Computed values

rev-vdW-DF2 run on rhombohedral BaSr₂Sc₃Sn₃H₃ (R32) finished: density of states within about 0.4 eV of the Fermi energy = 0.489 states/eV per atom